With HSE06 hybrid DFT, we obtain for Sr<sub>2</sub>CdSb<sub>2</sub> (space group Cmc2<sub>1</sub>) a formation energy per atom of -0.98 eV per atom. Calculations on the (11-20) surface plane of ordered In<sub>0.5</sub>Al<sub>0.5</sub>Se (space group R3m) (5.6 Å thick film) with HSE06 hybrid DFT yield a calculated direct band gap of 1.530 eV.